{"formula": "hydroxylated (101) face of α-cristobalite SiO₂ with 4.9 OH nm⁻² present as single silanols", "case": "band of the Si-O stretch of O bonded to La and Si (one mode per cell) at the reacting site after the step La-O-H* + HfCl4 → La-O-HfCl3* + HCl (earlier: LaCp3 binds at O-H and loses Cp as CpH, then H2O replaces the grafted group's Cp with OH, releasing CpH (twice)), cell covering 1.6 square nanometres", "xc": "r2SCAN+rVV10", "remark": "the product may have lower forms", "average interatomic distance in the bonds that stretch [angstrom]": 1.587, "axial component of the bond's Cartesian interatomic force constant [eV/Å²]": 31.7, "portion of the band attributable to the stated motion [%]": 62}